DFT results

crystal & symmetry & case & method & remark & result \\
\hline
clean (0001) surface of ruthenium & - & surface Ru atom (bonded to H and 9 Ru, and to C of the adsorbate; 0.1 Å above the adsorbate-free surface's top heavy atom) beside the adsorbed product of the step NMe2* → MeN=CH2* + H* (earlier: NMe2 is adsorbed alone), coverage = 0.99/nm2 & RPBE ΔSCF on r2SCAN+rVV10 geometries & its lab check passed, but had no case like this; the product may have lower forms & Ru 3d5/2 binding energy (referenced to the Fermi level, calibrated to one measured line) 279.75 eV; E$_B$(Ru 3d5/2) − E$_B$(substrate Ru 3d5/2) -0.25 eV \\
amorphous phase of In-Ga-Zn-O with 1:1:4 cation stoichiometry & - & O atom (bonded to 1 In and 3 Zn; 2.29 Å from the defect) at interstitial H (charge +1; as a hydroxyl; nearest metals Zn at 2.3 Å, Zn at 2.4 Å, Zn at 2.5 Å, Zn at 2.6 Å and In at 2.7 Å) & DFT-r2SCAN & such values missed their lab check; a learned potential made the glass; the sign means little, as η is near 1 & ¹⁷O quadrupole coupling C_Q (eQV_zz/h) -2.55 MHz; EFG asymmetry parameter η 0.99 \\
amorphous HfO$_2$ surface bearing 6.7 OH groups per nm² & - & reaction Hf(NMe2)4 → HfC8H24N4(H)* (in which the surface's O-H bond parts, with what it took from the surface in brackets; Hf(NMe2)4 = tetrakis(dimethylamido)hafnium) at a full inhibitor layer of bis(dimethylamino)dimethylsilane (bound by SiMe2(NMe2)2 + H* → SiC4H12N* + C2H7N; 1.7 per nm²), slab cell with a surface area of 1.19 nm² & optB88-vdW//r2SCAN+rVV10 & not checked against measurements; a product has no bond to the surface, and might desorb; one patch of a glass that a learned potential made & reaction energy before product desorption, relative to the separated reactants -0.60 eV \\
gas-phase dissociative ionization e⁻ + AlF3(thf) → AlF3 + THF⁺ + 2 e⁻ & - & thf: tetrahydrofuran & r2SCAN-D4//ωB97X-D3(BJ) & not checked against measurements & thermochemical onset at 0 K 10.61 eV \\
bixbyite In2O3 & Ia-3 & F on O's site, charge +1, atom: O with 4 In at 2.17 to 2.24 Å and 1 F at 2.76 Å, 2.8 Å from the defect & HSE06 ΔSCF on r2SCAN geometries & such values missed their lab check & O 1s core-level shift (CLS) referenced to the ideal bulk crystal 0.61 eV \\
antipolar orthorhombic (Pbca) HfO2 with Al on 12.5% of the cation sites and Nb on 12.5% of the cation sites & - & stress-free, one quasi-random Hf24Al4Nb4O64 cell & DFT-r2SCAN & not checked against measurements & pseudocubic lattice parameter, shortest axis 4.945 angstrom; second-longest pseudocubic lattice parameter 5.022 angstrom; largest pseudocubic lattice parameter 5.169 angstrom \\
Bi/Ta(110) (single adatom) & - & adsorption only, no surface reaction & DFT-PBEsol & the same calculation in r2SCAN+rVV10 missed its lab check & binding energy relative to the free atom (positive = bound) 4.42 eV \\
monoclinic ZrO$_2$ & No. 14 & $\mathrm{Sn_{Zr}}$ center, charge +1, spin 1/2, about C1 symmetry, nucleus: O with 3 Zr at 2.05 to 2.22 Å, 2.65 Å from the atom with the most spin & DFT-HSE06 & - & isotropic ¹⁷O HFCC -14.1 MHz; uniaxial hyperfine constant b of the oxygen-17 nucleus (A∥ = a + 2b) -14.1 MHz; electric quadrupole interaction constant eQV_zz/h of O-17 -1.85 MHz; EFG asymmetry parameter η 0.70; N↑ − N↓ in the atom's Voronoi cell 0.082 electrons; site-projected net spin of s character (PAW sphere) 0.002 electrons \\
CO adsorbed on the amorphous SiO$_2$ surface carrying 4.1 OH per square nanometre & - & molecular adsorption, coverage 0.69 nm⁻² & HSE06-D3//r2SCAN+rVV10 & the same calculation in r2SCAN+rVV10 missed its lab check; one small patch, and a learned potential made the glass; the surface is metastable, as it has a lower form & binding energy to the surface (negative if bound) -0.36 eV \\
OH-terminated anatase TiO$_2$(001) with 4.7 terminal OH groups per nm² & - & reaction O-TiCl3* + H2O → O-TiCl2(OH)* + HCl (co-reactant's ligand exchange; following O-H* + TiCl4 → O-TiCl3* + HCl; the grafted Ti is bonded to one O and one OH of the surface), lateral cell area of 1.28 nm² & transition-state theory on r2SCAN+rVV10 & this method missed its lab check on barriers; a higher saddle may lie on the way; the barrier may be largely the molecule's release from another site & lg(r/s⁻¹) per free surface site, gas → TS, 1 Torr, 200 °C 2.2; lg(r/s⁻¹) per free surface site, gas → TS, 1 Torr, 300 °C 2.2; lg(r/s⁻¹) per free surface site, gas → TS, 1 Torr, 400 °C 2.1; log10 of the rate constant in s⁻¹ from the adsorbed state at 100 °C 0.2; log10 of the rate constant in s⁻¹ from the adsorbed state at 200 °C 2.7; log10 of the rate constant in s⁻¹ from the adsorbed state at 300 °C 4.4 \\
gaseous Co(OAc)2 & - & name: bis(acetato)cobalt & binary-encounter-Bethe (BEB) theory on Hartree-Fock orbitals with an ωB97M-V threshold & not checked against measurements; its ionization threshold is unsure; Hartree-Fock's electronic state may differ from DFT's & total electron-impact ionization cross section at the peak 16.2 Å²; electron energy at which the ionization cross section peaks 96 eV \\
Si0.5Ge0.5(100)-(2×1), with one Cl on each dimer atom & - & etch step H(g) → H (on its neighbour Si), with the surface's Ge-Si parted (the first reaction of H• near the Ge-Si dimer bond of (*Si)2(*SiCl)GeCl), at a site where one Si atom starts bonded to Cl at 2.04, Ge at 2.38, Ge at 2.39, Ge at 2.46 Å, 1.22 nm² cell & HSE06-D3(BJ)//r2SCAN+rVV10 with a ωB97M-V cluster correction & not checked against measurements; its electronic state is in doubt; one random arrangement of the alloy & reaction energy from the separated reactants to the product -1.15 eV \\